We ran DFT-PBEsol on Sr2ZrTiO6 (space group #123) (P = 12 GPa) and found that its lattice constant a is 5.552 Å, its lattice constant c is 3.959 Å, its density is 5.584 g/cm³, its mean distance to the nearest neighbour is 2.099 Å and its mean distance from the Zr site to its 6 nearest neighbours is 2.011 Å.

We ran DFT-HSE06 on a freestanding sheet of WMoS2Se2 (both in-plane lattice constants changed by +1.6%) (remark: doubtful) and found that its electron affinity is 3.88 eV.

We ran DFT-PBE on CsLiTa2O6 (space group #38) and found that its hole mass (harmonic mean over directions) is 1.691 m_e.

We ran PBE+D3(BJ) on monoclinic indium(II) selenide and found that its calculated smallest direct gap is 1.006 eV. Experimentally, InSe (hexagonal layered) has a smallest direct gap of 1.4 eV.